First-principles data

Within PBE, A15 IrMo3 is found to have an enthalpy of formation of -0.10 eV atom⁻¹.

NdTcB2O8 (space group C2) was studied in r2SCAN+rVV10, where its enthalpy of formation equals -2.46 eV atom⁻¹.

tetragonal Co2Ga9Gd2Ru3 (space group I4/mmm) was studied in r²SCAN, where its enthalpy of formation equals -0.46 eV atom⁻¹.

rhombohedral Mn3(BO3)2 (manganese orthoborate) (space group R32) was studied in r2SCAN+U, where its enthalpy of formation equals -2.30 eV atom⁻¹.